Simulation summary

LaCu$_{2}$Sn$_{3}$ (space group P6/mmm), keeping the LaCu$_{2}$Ga$_{3}$ lattice
functional: SG4
density of states within about 0.2 eV of the Fermi level: 0.276 states/eV per atom

Ba2TaSnO6 (space group P4/mmm), at 12 GPa
functional: r2SCAN-L
density of states within about 0.2 eV of the Fermi level: 0.294 states/eV per atom